At the ωB97M-V//ωB97X-D3(BJ) level, the exchange reaction SnHCl(g) + SiH₄(g) → SnH₂(g) + SiH₃Cl(g) (remark: not checked against measurements) shows a reaction enthalpy at 298 K of 46.7 kJ/mol, a Gibbs energy of reaction at 100 °C and 1 bar of 45.9 kJ/mol, a Gibbs energy of reaction at 200 °C and 1 bar of 45.7 kJ/mol, a Gibbs energy of reaction at 300 °C and 1 bar of 45.4 kJ/mol and a Gibbs energy of reaction at 400 °C and 1 bar of 45.1 kJ/mol.

According to LAK on r2SCAN geometries, an O atom (bonded to 2 In and 1 Ga; 2.98 Å from the defect) at interstitial H (charge -1; as H on metal; nearest metals In at 1.8 Å, Ga at 2.9 Å, Ga at 3.0 Å, Ga at 3.2 Å and Ga at 3.3 Å) in amorphous In-Ga-O with In:Ga = 1:1 (remark: such values missed their lab check; a learned potential made the glass; usually not the lowest form at this charge) has a quadrupole coupling C_Q of ¹⁷O of 4.61 MHz.

According to DFT-r2SCAN, an O atom (bonded to 1 In and 2 Ga; 3.98 Å from the defect) at interstitial H (charge +1; as a hydroxyl; nearest metals In at 2.6 Å, Ga at 2.6 Å, In at 2.7 Å, In at 2.8 Å and In at 3.5 Å) in amorphous In-Ga-O with In:Ga = 2:1 (remark: such values missed their lab check; a learned potential made the glass) has a quadrupole coupling C_Q of ¹⁷O of 6.15 MHz and a field-gradient asymmetry η of 0.51.

According to r2SCAN+rVV10, a C atom (in a molecule with no bond to the surface; bonded to O and 2 C; one of 2 alike) of intact adsorbed hexafluoroacetylacetone (enol) on amorphous Si3N4 with 4.3 NH2 and 4.3 NH per nm² (coverage 0.86 per nm²) (remark: one small patch, and a learned potential made the glass; the surface is metastable, as it has a lower form; at best metastable, as a reacted form is lower) has a bond length C-O of 1.24 Å, a shortest bond length C-C of 1.43 Å, a longest bond length C-C of 1.54 Å and a height above the adsorbate-free surface's top heavy atom of 1.3 Å.

At the rev-vdW-DF2 level, adsorbed HCOOH splitting into adsorbed HCO and OH on Ir(111) predosed with 1.2 (EtCp) per nm² (slab area 1.61 × 10⁻¹⁴ cm² per cell) shows a C-O distance in the transition state (breaking bond) of 1.91 Å, a magnitude of the transition state's imaginary frequency (rigid slab) of 252 cm-1, a net Bader charge on the adsorbate in the transition state of -0.62 e and a zero-point correction to the forward barrier of -0.02 eV.

At the PBEsol ΔSCF on r2SCAN+rVV10 geometries level, a C atom (in C7H9Ru; bonded to 3 C and Ru) of the adsorbed product of the step Ru(EtCp)2 → Ru(EtCp)* + EtCp* on bare Ru(0001) (coverage 0.99 per nm²) (remark: not checked against measurements; the product may have lower forms) shows a core-level C 1s binding-energy shift (relative to C bonded to 3 C and Ru in gaseous Ru(EtCp)2, after adding the adsorbate-free surface's work function) of -0.29 eV.

At the ωB97M-V//ωB97X-D3(BJ) level, gaseous Ru(cyclo[CHCHCHCHN])(Si(OH)3) shows an energy of the triplet relative to the singlet of 51.0 kJ/mol.

At the DFT-PBEsol level, wurtzite ZnO with Cd on 25% of the cation sites ((0001) film at 0% biaxial strain, one quasi-random Zn36Cd12O48 cell) (remark: not checked against measurements) shows a lattice constant a of 3.321 Å and a lattice constant c of 5.325 Å.

According to DFT-HSE06, the Na–F complex (Na_Ca–Fᵢ) in fluorite CaF₂ (most stable configuration of each charge state) (remark: the supercell may bias an open shell's anisotropy; not checked against measurements) has a transition level above the valence band top at a hydrostatic volume change of -1.5% (+1/0) of 0.811 eV, a transition level above the valence band top at a hydrostatic volume change of +1.5% (+1/0) of 0.849 eV, a transition level above the valence band top at -2% biaxial strain in the (001) plane in the most favourable orientation (+1/0) of 0.750 eV, a transition level above the valence band top at +2% biaxial strain in the (001) plane in the most favourable orientation (+1/0) of 0.822 eV, a transition level above the valence band top at -1% strain under uniaxial stress along [110] in the most favourable orientation (+1/0) of 0.825 eV and a transition level above the valence band top at +1% strain under uniaxial stress along [110] in the most favourable orientation (+1/0) of 0.826 eV.

According to rev-vdW-DF2, the band of the O-H stretch of weakly hydrogen-bonded OH bonded to Si (the higher in wavenumber of 2 such; 3 modes per cell) at the reacting site before the step O-H* + HfI4 → O-HfI3* + HI on α-cristobalite SiO2(101) with 4.9 single silanols per nm² (1.6 nm² cell) (remark: such values missed their lab check in r2SCAN+rVV10) has a harmonic wavenumber (intensity-weighted mean) of 3622 cm-1.

At the rev-vdW-DF2//r2SCAN+rVV10 level, the etch step (*Ge)2(*GeH)SiH + H2O2(g) → (*Ge)(*GeH)SiH(OH) + *Ge(OH) (H2O2 breaking the Si-Ge back bond) on Si0.5Ge0.5(100)-(2×1), with one H on each dimer atom (at the Si that starts bonded to H at 1.49, Ge at 2.38, Ge at 2.39 and Ge at 2.45 Å, whose 2.39 Å bond breaks, 1.22 nm² cell) (remark: not checked against measurements; one random arrangement of the alloy) shows an adsorption energy before reaction (negative if bound) of -0.29 eV and a reaction energy (from the separated reactants to the product) of -3.48 eV.

At the HSE06 ΔSCF on r2SCAN+rVV10 geometries level, a surface Zr atom (bonded to 8 O; 1.9 Å below the adsorbate-free surface's top heavy atom) beside intact adsorbed BCl3 on hydroxylated monoclinic ZrO₂(-111) surface (4.5 bridging OH/nm²) (0.75 nm⁻² coverage) (remark: its lab check passed, but had no case like this; a bond of the surface opens; less sure for a transition metal in a compound) shows a core-level Zr 3d5/2 binding-energy shift (relative to the substrate's own line) of 0.21 eV.

At the PBEsol on HSE06 geometries level, the Fe–Mg complex (Fe_Ga–Mg_Ga) in β-Ga₂O₃ [C2/m] (charge 0, spin 2, on the Ga site with 6 O at a mean 2.00 Å and the Ga site with 6 O at a mean 2.00 Å, about C1 symmetry, nucleus: Ga with 6 O at 1.92 to 2.11 Å, 3.06 Å from the atom with the most spin) shows a quadrupole coupling eQVzz/h of ⁶⁹Ga of 13.3 MHz and a net spin on the atom (in its Voronoi cell) of 0.004 electrons.

At the PBEsol on r2SCAN geometries level, vacancy-mediated migration of Bi in NV [P-6m2] (replacing nitrogen, with a nitrogen-site vacancy as its partner) (remark: the same calculation in r2SCAN missed its lab check; a structure wasn't relaxed in its final electronic state; an upper bound) shows an activation energy of diffusion at a fixed vacancy concentration of 3.41 eV.

According to harmonic transition-state theory on optB88-vdW//rev-vdW-DF2, the reaction Mo(C6H6)(CO)3* → Mo(cyclo[CCHCHCHCHCH])(CO)3* + H* on Mo(110) precovered with 11.4 O per nm² (slab area 1.75 × 10⁻¹⁴ cm² per cell) (remark: the same calculation in rev-vdW-DF2 missed its lab check on clean surfaces' barriers; the layer has a lower arrangement that the search missed; the layer rearranges into a higher form than its reference, and a lower one may exist; any barrier to entering the layer is left out) has a log10 of the reaction probability per collision from the gas (300 °C, if the layer doesn't block it) of -7.9.

According to r2SCAN+rVV10, Ni-doped Mo(110)/bilayer graphene coincidence interface (substitutional solute, most open Mo site, 1.12 nm² of interface per solute atom, 16:22 commensurate surface cells, in-plane rotation 6.2°, graphene strained -0.1% and -2.6%) (remark: not checked against measurements; an idealized interface, with no sites tried inside the graphene) has a segregation energy from a substitutional site in bulk Mo (negative if bound) of -0.97 eV.

According to rev-vdW-DF2, NiHCl(ads) on Ni₂Al₃(10-11) with Al termination has a shortest bond from adsorbate Ni to surface Al of 2.33 Å, a shortest bond from adsorbate Cl to surface Al of 2.29 Å, a shortest bond from adsorbate H to surface Al of 1.79 Å, a Ni-Cl bond length within the adsorbate of 2.37 Å and a Ni-H bond length within the adsorbate of 1.62 Å.

According to TASK, O vacancy close to the Si(001)/Al₂O₃ interface (interface 2 (bottom Si(001) face against a-Al₂O₃), d = 6.7 Å into the Al₂O₃, site bonded to 3 Al atoms) (remark: one site in one model; a lower structure may be missing; the same calculation in HSE06 missed its lab check) has an effective correlation energy U (charge +1) of 0.31 eV.

According to DFT-r2SCAN, the metal atom (of those within 4 Å) whose 1s level changes most at an O vacancy (charge +2) in amorphous InGaZnO4 (cooled at 3 K/ps) (remark: such values missed their lab check; a learned potential made the glass; some sites include a lasting rearrangement of the glass) has a size of the quadrupole coupling C_Q of ⁶⁷Zn (mean over 12 sites where that is Zn) of 36.8 MHz, a size of the quadrupole coupling C_Q of ⁶⁷Zn (lowest of 12 sites where that is Zn) of 19.8 MHz, a size of the quadrupole coupling C_Q of ⁶⁷Zn (highest of 12 sites where that is Zn) of 54.8 MHz, a scatter (1σ) of the size of the quadrupole coupling C_Q of ⁶⁷Zn (over 12 sites where that is Zn) of 12.8 MHz and a size of the quadrupole coupling C_Q of ⁶⁷Zn (mean over the 8 sites where it's bonded to 4 O) of 29.2 MHz.

According to DFT-r2SCAN, a Ga atom (bonded to 4 O; 3.58 Å from the defect) at an O vacancy with one H 2.3 Å away (charge -1; as H on metal; the missing O was bonded to 1 In, 2 Ga and 1 Zn; the metals nearest to the vacant site are Ga at 1.6 Å, In at 1.7 Å, Ga at 2.5 Å, Zn at 2.6 Å and In at 3.7 Å) in amorphous In-Ga-Zn oxide (In:Ga:Zn = 1:2:1) (remark: such values missed their lab check; a learned potential made the glass; metals trap two of the electrons, and in HSE06 such forms are almost never as stable as charge +1) has a quadrupole coupling C_Q of ⁷¹Ga of 23.7 MHz and a field-gradient asymmetry η of 0.35.

According to BEEF-vdW on rev-vdW-DF2 geometries, an ordered monolayer of the phosphonic acid C2H7O3P (R-PO(OH)2 → RPO3H* + ½ H2, R = ethyl) on bare Al(111) (4.84 molecules per nm², 1 per cell) (remark: not checked against measurements; a thicker slab binds a little more weakly) has a reaction energy per molecule (from the uncoated surface and the gas, negative if favourable) of -2.15 eV.

At the ωB97X-D3(BJ) level, the gas-phase reaction Ru(EtCp)(dmpd) + SiH(NH2)3 → RuH(EtCp) + Si(NH2)3(CH(C(CH2)(CH3))2) (second reactant: a molecular model of a hydride on nitride; surface modeled: silicon nitride; dmpd: 2,4-dimethylpentadienyl) shows a Ru-C distance (reacting bond in the first reactant) of 2.13 Å, a Ru-C Mayer bond order (reacting bond in the first reactant) of 2.96, a Hirshfeld charge on the Ru in the first reactant of 0.34 e, a Si-H distance (reacting bond in the second reactant) of 1.49 Å, a Si-H Mayer bond order (reacting bond in the second reactant) of 0.95 and a Hirshfeld charge on the Si in the second reactant of 0.42 e.

At the r2SCAN on r2SCAN+rVV10 geometries level, an m-Hf₀.₅Zr₀.₅O₂ (001) slab in vacuum (P21/c, 6 cation layers) (alternate Hf and Zr planes, 2×1 cell, no passivation, 1 Be for Hf and 1 V_O per 53 Å² of cell area, dopants in the innermost layers) (remark: not checked against measurements) shows a solution energy (taking up wurtzite BeO and giving off monoclinic HfO2) of 2.299 eV per Be.

At the DFT-HSE06 level, the Ga–Mg complex (Ga_Si–Mg_Si) in 4H-CSi (4H polytype, charge 0, spin 3/2, on the hexagonal site of Si and the quasi-cubic site of Si, about Cs symmetry, nucleus: Ga with 4 C at 1.99 Å, part of the defect, 1.99 Å from the atom with the most spin) shows a quadrupole coupling eQVzz/h of ⁶⁹Ga of 9.77 MHz, a field-gradient asymmetry η of 0.13, a net spin on the atom (in its Voronoi cell) of 0.008 electrons, a net s spin on the atom (in its PAW sphere) of -0.005 electrons, a net p spin on the atom (in its PAW sphere) of 0.004 electrons and a net d spin on the atom (in its PAW sphere) of 0.014 electrons.